DFT results

compound  case  functional  remark  largest void radius at 15% strain (measured to the nearest nucleus) [Å]  largest lateral slip between neighbouring atoms (at 15% strain) [Å]
Σ5 (310)[001] symmetric tilt grain boundary in fcc Ag  pulled along its normal at 0 K with the lateral lattice held, 40-site bicrystal 4.1 Å across at its narrowest with boundaries 13 Å apart, 450 eV cutoff, strain counted from the clean bicrystal's length  DFT (r2SCAN)  not fully relaxed  3.1  1.8